Computed values

clean Ru(0001) vs. amorphous HfO2 with 6.7 OH/nm², initial uptake of (cyclopentadienyl)tris(dimethylamido)hafnium after the inhibitor (dimethylamino)trimethylsilane (100 Pa; a full layer wherever it stays), precursor partial pressure 10 Pa by transition-state theory on optB88-vdW//r2SCAN+rVV10 (no better than guessing on published processes) (remark: r2SCAN+rVV10 missed its lab check on sticking probabilities; first steps on ideal surfaces, not a film's selectivity; one patch of a glass that a learned potential made; this approach missed its lab check on selectivity; uptake on HfO2 is rough; uptake on Ru(0001) may be too high) → log10 of the uptake rate on Ru(0001) over that on HfO2 (150 °C) 9.3, log10 of the uptake rate on Ru(0001) over that on HfO2 (250 °C) 7.6